Computed values

Ag₁₉Ge₂₄Se₃₇S₂₀ glass (at.%)
functional: r2SCAN meta-GGA
remark: a learned potential made the glass
low-frequency dielectric constant: 13.2

(Al₂O₃)₀.₄₈₄(SiO₂)₀.₄₁₃(Ta₂O₅)₀.₁₀₃ glass
functional: r2SCAN meta-GGA
remark: a learned potential made the glass
low-frequency dielectric constant: 7.76

Ge₃₇As₁₆Se₂₂S₂₅ glass (at.%)
functional: r2SCAN meta-GGA
remark: a learned potential made the glass
low-frequency dielectric constant: 13.4

Ga₂O₃–SnO₂–In₂O₃ glass (28.1 mol% Ga₂O₃, 56.1 mol% SnO₂, 15.8 mol% In₂O₃)
functional: r2SCAN meta-GGA
remark: a learned potential made the glass
low-frequency dielectric constant: 13.8

amorphous In56Ge25W19 oxide
functional: r2SCAN meta-GGA
remark: a learned potential made the glass
low-frequency dielectric constant: 12.7

Sb₁₉Te₂₈Se₂₂S₃₁ glass (at.%)
functional: r2SCAN meta-GGA
remark: a learned potential made the glass
low-frequency dielectric constant: 22.8

55.6ZnO-23.3SnO2-11.1In2O3-10HfO2 glass (mol%)
functional: r2SCAN meta-GGA
remark: a learned potential made the glass
low-frequency dielectric constant: 14.3

amorphous Ge20As8S72
functional: r2SCAN meta-GGA
remark: a learned potential made the glass
low-frequency dielectric constant: 5.75

amorphous Si51B40Al9 oxide
functional: r2SCAN meta-GGA
remark: a learned potential made the glass
low-frequency dielectric constant: 3.87

(In₂O₃)₀.₅₀₉(Ga₂O₃)₀.₂₄₆(WO₃)₀.₂₄₆ glass
functional: r2SCAN meta-GGA
remark: a learned potential made the glass
low-frequency dielectric constant: 16.8

SiO₂–ZrO₂ glass (88 mol% SiO₂, 12 mol% ZrO₂)
functional: r2SCAN meta-GGA
remark: a learned potential made the glass
low-frequency dielectric constant: 4.52

amorphous Sn57Zr24In11Ga8 oxide
functional: r2SCAN meta-GGA
remark: a learned potential made the glass
low-frequency dielectric constant: 16.9

Ga₂O₃–ZnO–In₂O₃ glass (29.4 mol% Ga₂O₃, 52.9 mol% ZnO, 17.6 mol% In₂O₃)
functional: r2SCAN meta-GGA
remark: a learned potential made the glass
low-frequency dielectric constant: 13.0

Si₇₈H₂₂ glass (mass density 1.962 g cm⁻³)
functional: r2SCAN meta-GGA
remark: a learned potential made the glass
low-frequency dielectric constant: 11.7

Si₀.₇B₀.₁₆Ca₀.₁₄O₀.₅₃N₀.₈₃ glass
functional: r2SCAN meta-GGA
remark: a learned potential made the glass
low-frequency dielectric constant: 7.40

Ge₁₆As₁₈Te₁₁Se₅₅ glass (at.%)
functional: r2SCAN meta-GGA
remark: a learned potential made the glass
low-frequency dielectric constant: 11.4